Calculated properties

formula  space group  system  functional  remark  result
nickel monosilicide  Pnma, No. 62  freestanding 0.67-nm-thick (010)-oriented thin film, slab of 4 atomic layers, ordered F adlayer (3.5 atoms/nm²) on the top surface  DFT-r2SCAN  this method missed its lab check on elements' work functions  work function Φ averaged over both faces 5.07 eV
IrAl  Pm-3m, No. 221  free-standing [100] NW (diameter 1.85 nm), 60 atoms/cell, cell formula Al30Ir30  RPBE on rescaled r2SCAN geometries  this method missed its lab check on elements' work functions  electron work function 4.29 eV
iridium  Fm-3m, No. 225  freestanding 1.78-nm-thick (111)-oriented thin film, 8-atomic-layer-thick film  DFT-r2SCAN  this method missed its lab check on elements' work functions  electron work function 5.53 eV
atomic F adlayer on Si-terminated C54-TiSi2(111)  -  1.36 nm² of surface per periodic cell  rev-vdW-DF2  the surface itself rearranges; lies above a mixture of thinner and denser layers in rev-vdW-DF2  electron work function at a surface coverage of 2.2 nm⁻² 5.16 eV; average net Bader charge on each adsorbate at 2.2 nm^-2 -0.86 e